Computed values

Crystal & Symmetry & System & Functional & Remark & Density of states within about 0.4 eV of the Fermi energy [states/eV per atom] \\
\hline
LuPdAl & Pnma & +1.5% uniaxial strain along [001] & r²SCAN+SOC & - & 0.430 \\
GaHf8N4 & I4/m, no. 87 & lattice parameters set to Ti8GaN4 values & PBEsol & doubtful: the average over energy may be far from the value at the Fermi level itself, and can even change the other way & 0.479 \\